{"formula": "trigonal FrK2Sc(PO4)2", "sg": "P-3m1, no. 164", "xc": "r2SCAN", "mean atomic volume [Å^3/atom]": 15.0}
{"formula": "hexagonal argentous fluoride", "sg": "P6_3/mmc, no. 194", "xc": "r2SCAN", "energy above the convex hull [meV/atom]": 98, "cohesive energy per atom [eV/atom]": 2.94, "density [g/cm³]": 5.90, "lab value": "AgF (Fm-3m): cohesive energy = 571 kJ/mol (heats of formation); AgF (rock salt (B1), Fm-3m): density = 7.076 g/cm³"}